First-principles data

LDA run on Ga2N4ScY in P2/m, monoclinic finished: density = 6.325 g/cm3, avg. NN distance rNN = 2.170 Å, a-axis length = 5.292 Å, lattice parameter b = 3.170 Å, unit-cell parameter c = 5.492 Å, conventional-cell β = 110.2 °